Computed values

Mg₃Ni₂CuH₃ [P3̄m1, No. 164]
functional: r2SCAN
crystallographic density Dx: 4.54 g/cm^3
E_coh: 2.98 eV atom⁻¹
D(EF): 0.203 per eV per atom

Pt₂BeGa₂Si [R3m, No. 160]
functional: r2SCAN
crystallographic density Dx: 9.87 g/cm^3
D(EF): 0.345 per eV per atom

Na₂Ge₂O₅ [P4/nmm, No. 129]
functional: r2SCAN
crystallographic density Dx: 4.15 g/cm^3
E_compound − E_competing phases: 42 meV/atom
E_coh: 4.56 eV atom⁻¹

LaTaTeO₆ [P321, No. 150]
functional: r2SCAN
crystallographic density Dx: 7.06 g/cm^3
E_coh: 6.09 eV atom⁻¹

UOI₄ [I4/m, No. 87]
functional: r²SCAN+D4
crystallographic density Dx: 5.58 g/cm^3
E_compound − E_competing phases: 74 meV/atom

PrReOsB2 [F222]
functional: r2SCAN
crystallographic density Dx: 11.63 g/cm^3
E_compound − E_competing phases: 99 meV/atom
D(EF): 0.54 per eV per atom

SnCl₃ [R3, No. 146]
functional: r²SCAN+rVV10
crystallographic density Dx: 3.28 g/cm^3
E_compound − E_competing phases: -6 meV/atom
E_coh: 3.05 eV atom⁻¹

rock-salt KBr [Fm-3m]
functional: vdW-DF-cx
crystallographic density Dx: 2.75 g/cm^3
E_compound − E_competing phases: -278 meV/atom
experiment: density = 2.754 g/cm³

Cs₂MgMnCl₆ [Fm3̄m, No. 225]
functional: r²SCAN+rVV10
crystallographic density Dx: 3.58 g/cm^3
E_compound − E_competing phases: 13 meV/atom
E_coh: 3.65 eV atom⁻¹

YNiGa₄Ge₂ [R3̄m, No. 166]
functional: r²SCAN+rVV10
crystallographic density Dx: 6.49 g/cm^3
E_compound − E_competing phases: 11 meV/atom
E_coh: 4.12 eV atom⁻¹
D(EF): 0.15 per eV per atom

ZnCN₂ [I4̄2d, No. 122]
functional: r²SCAN+rVV10
crystallographic density Dx: 3.42 g/cm^3
E_compound − E_competing phases: -121 meV/atom
E_coh: 4.91 eV atom⁻¹

Li₂Zr₂P₃ [R3̄m, No. 166]
functional: r2SCAN
crystallographic density Dx: 3.95 g/cm^3
E_compound − E_competing phases: 3 meV/atom
E_coh: 4.75 eV atom⁻¹
D(EF): 0.24 per eV per atom

LiHgBS₃ [P6̄c2, No. 188]
functional: r²SCAN+rVV10
crystallographic density Dx: 4.48 g/cm^3
E_coh: 3.65 eV atom⁻¹

CsMnP [P4/nmm]
functional: r²SCAN+rVV10
crystallographic density Dx: 4.60 g/cm^3
E_compound − E_competing phases: -123 meV/atom
E_coh: 3.28 eV atom⁻¹

Ir4GaGe3 [Pm]
functional: r2SCAN
crystallographic density Dx: 13.96 g/cm^3
E_compound − E_competing phases: 37 meV/atom
E_coh: 5.70 eV atom⁻¹
D(EF): 0.48 per eV per atom

ilmenite-type NaMgCl₃
functional: r²SCAN+rVV10
crystallographic density Dx: 2.29 g/cm^3
E_compound − E_competing phases: 5 meV/atom
E_coh: 3.57 eV atom⁻¹